Calculated properties

Calculations on a Zn atom (bonded to 4 O; 3.81 Å from the defect) at an O vacancy holding two H (charge +2; as one H on metal and a hydroxyl; the missing O was bonded to 1 In, 1 Ga and 2 Zn; nearest metals Ga at 1.8 Å, In at 2.1 Å, Zn at 2.4 Å, Zn at 2.5 Å and In at 3.5 Å) in non-crystalline InGaZnO₄ formed by cooling at 270 kelvin per picosecond with r2SCAN meta-GGA (remark: not checked against measurements; a learned potential made the glass; without the cell's charged background, about 0.2 eV higher per unit of positive charge; with the core hole its sign may differ) yield an initial-state Zn 1s binding-energy shift (relative to its element's mean in the defect-free film) of 0.24 eV and an initial-state Zn 1s binding-energy shift (relative to the same atom without the defect) of 0.08 eV.

Calculations on a Zn atom (bonded to 4 O; to 5 O without the defect; 2.40 Å from the defect) at an O vacancy holding one H (charge +1; as H on metal; the missing O was bonded to 1 In, 1 Ga and 1 Zn; nearest metals Ga at 1.6 Å, In at 2.1 Å, Zn at 2.4 Å, Zn at 3.2 Å and Zn at 3.3 Å) in amorphous In-Ga-Zn oxide (In:Ga:Zn = 1:1:2) with r2SCAN meta-GGA (remark: not checked against measurements; a learned potential made the glass; without the cell's charged background, about 0.2 eV higher per unit of positive charge; with the core hole its sign may differ) yield an initial-state Zn 1s binding-energy shift (relative to its element's mean in the defect-free film) of 0.36 eV and an initial-state Zn 1s binding-energy shift (relative to the same atom without the defect) of 0.49 eV.

Calculations on a Zn atom (bonded to 4 O; 2.58 Å from the defect) at interstitial H (charge +1; as a hydroxyl; nearest metals Ga at 2.4 Å, Zn at 2.6 Å, In at 2.6 Å, Ga at 2.7 Å and Zn at 2.9 Å) in amorphous In-Ga-Zn oxide (In:Ga:Zn = 1:3:2) with r2SCAN meta-GGA (remark: not checked against measurements; a learned potential made the glass; without the cell's charged background, about 0.2 eV higher per unit of positive charge; with the core hole its sign may differ) yield an initial-state Zn 1s binding-energy shift (relative to its element's mean in the defect-free film) of 0.13 eV and an initial-state Zn 1s binding-energy shift (relative to the same atom without the defect) of 0.10 eV.

Calculations on a Zn atom (bonded to 4 O; 3.38 Å from the defect) at interstitial H (charge -1; as a hydroxyl; nearest metals Zn at 2.3 Å, In at 2.5 Å, In at 2.6 Å, In at 2.8 Å and In at 2.8 Å) in amorphous In-Zn mixed oxide with a molar In-to-Zn ratio of 1:1 with r2SCAN meta-GGA (remark: not checked against measurements; a learned potential made the glass; metals trap two of the electrons, and in HSE06 such forms are almost never as stable as charge +1; includes a lasting rearrangement of the glass; without the cell's charged background, about 0.2 eV higher per unit of positive charge; with the core hole its sign may differ) yield an initial-state Zn 1s binding-energy shift (relative to its element's mean in the defect-free film) of 0.17 eV and an initial-state Zn 1s binding-energy shift (relative to the same atom without the defect) of 0.17 eV.